First-principles data

Compound, Space group, System, Method, Remark, Result, lab value
ordered Cd0.2Hg0.8S, P3m1, -, PET-OMat-S (machine-learned potential), -, lowest optical phonon at the zone centre (negative if imaginary) 12.96 cm⁻¹, -
AuGaSi, F-43m, -, DFT (PBE), -, density of states within about 0.2 eV of the Fermi level 0.355 states/eV per atom; mean Fermi velocity 10.18 10⁵ m/s; elastic constant C11 81.44 GPa; elastic constant C12 77.25 GPa; elastic constant C44 -16.49 GPa, -
cubic antiperovskite PbCa3O, -, -, rSCAN, doubtful: the differences between the cells may be largely numerical noise or rounding; without LO-TO splitting, highest zone-center phonon frequency 283 cm⁻¹, -
InAlN2, Cm, +3% uniaxial strain along [100], RPBE, -, mean electron effective mass 0.14 electron masses, -
indium gallium antimonide InGa2Sb3, Imm2, -, PET-MAD-S 1.6 (machine-learned potential), -, volume 30.8 Å³ per atom, -
Cu3Fe2Ni5 intermetallic, P4/mmm, -, WC, -, net magnetic moment 0.81 μB per atom, -
α-Zn3P2, P42/nmc, -1.6% biaxial strain in the (001) plane, DFT (PBE), -, lattice constant a 7.995 Å; lattice constant c 11.61 Å; density 4.622 g/cm³; mean distance to the nearest neighbour 2.358 Å; shortest distance from Zn to its first shell of neighbours 2.329 Å; longest distance from Zn to its first shell of neighbours 2.604 Å, "unstrained Zn3P2 (tetragonal, P42/nmc): a = 8.1, c = 11.45 Å, density = 4.55 g/cm³ (286 K)"
iridium mercury nitride Ir3HgN, Pm-3m, -, PET-OMat-S (machine-learned potential), -, volume 14.5 Å³ per atom, -
CdGeBi2, P-4m2, -, DFT-LDA, -, formation energy 0.16 eV per atom, -
niobium tungsten tantalum silicide NbWTaSi6, I4mm, -, DFT (PBE), -, density of states within about 0.2 eV of the Fermi level 0.234 states/eV per atom, -
PtPdGeSi, Pmn21, -, DFT (PBEsol), -, density 10.88 g/cm³; mean distance to the nearest neighbour 2.464 Å, -
WCsN2F, P4/mmm, -, DFT (PBEsol), -, volume 14.3 Å³ per atom, -
TaAsSi, P3212, -, DFT (PBEsol), -, density 10.26 g/cm³; mean distance to the nearest neighbour 2.637 Å; lattice constant a 4.863 Å; lattice constant c 6.733 Å; mean distance from the As site to its 10 nearest neighbours 2.744 Å, -
ordered Ta1.5Nb1.5VN4, P3m1, -1.6% biaxial strain in the (0001) plane, DFT (PBEsol), -, volume 9.9 Å³ per atom, -
Ruddlesden-Popper SnSr2O4, I4/mmm, +0.5% biaxial strain in the (001) plane, DFT (PBEsol), -, mean electron effective mass 0.35 electron masses, -
Bi2OSe2, -, "atomically thin sheet, on the lattice of Bi2OS2", HSE06@PBE, -, ionization potential 5.67 eV, -